Computed values

Within TASK, anti-NiAs-type rhodium monoboride (remark: not checked against measurements) is found to have a ballistic conductance per unit area across the (0001) plane of 0.480 ×10¹⁵ S/m², a ballistic conductance per unit area across the (10-10) plane of 0.355 ×10¹⁵ S/m², a ballistic conductance per unit area across the (11-20) plane of 0.363 ×10¹⁵ S/m², a ballistic conductance per unit area across the (10-11) plane of 0.417 ×10¹⁵ S/m² and an average Sharvin conductance per unit area over all plane orientations of 0.410 ×10¹⁵ S/m².
The reaction Ru(EtCp)2 → Ru(EtCp)* + EtCp* (Ru(EtCp)2 = bis(ethylcyclopentadienyl)ruthenium) at a full inhibitor layer of bis(dimethylamino)dimethylsilane (bound by SiMe2(NMe2)2 → SiC6H17N2* + ½ H2; 0.7 per nm²) on bare Co(0001) (1.47 nm² cell, gas at 10 Pa) was studied in transition-state theory on optB88-vdW//r2SCAN+rVV10 (remark: not checked against measurements; from a constrained structure, not a true saddle; the inhibitors move aside, over an unknown barrier; with estimated vibrations), where its log10 of the first-order rate constant for reaction of the adsorbed species, in s⁻¹, at 250 °C equals 11.4.